CO2 in Pnma, at 3 GPa by HSE06+D3 (remark: doubtful: two programs disagree under rVV10) -> lattice constant a 8.618 Å